{"formula": "bare α-Al2O3(0001)", "case": "surface Al atom (bonded to 3 O, and to F of the adsorbate; 0.2 Å above the adsorbate-free surface's top heavy atom) beside intact adsorbed CF4, coverage 0.73 per nm²", "xc": "PBEsol ΔSCF on r2SCAN+rVV10 geometries", "remark": "its lab check passed, but had no case like this", "Al 2p3/2 relative binding energy (substrate line set to zero) [eV]": 0.48}